Simulation summary

the (101) surface of non-polar orthorhombic (Pbcn) HfO2, with water at a chemical potential of -1.5 eV from a free molecule's energy at 0 K, lowest termination found / r2SCAN+rVV10 (remark: not checked against measurements) / Γ_H2O: 4.9 H2O per nm²